| crystal | symmetry | case | method | mean atomic volume [Å³ per atom] |
|---|---|---|---|---|
| LaPt2GeSn | #25 | [001] axis strained uniaxially by -1.5% | GGA-PBEsol | 20.7 |